Computed values

formula  space group  case  functional  remark  average DOS within approximately ±0.4 eV of the Fermi level [states/eV per atom]
face-centered cubic technetium  -  Ru substitutional (RuTc), 1-in-27 replacement  LAK  -  0.989
orthorhombic NbWSSe3  Pmm2  Sb incorporated on the Nb sublattice (SbNb) (next to 4 S and 2 Se), 1-in-4 replacement  GFN1-xTB (tight binding)  doubtful: it relaxed to a cell whose proportions differ from the given one's by over 8%  0.493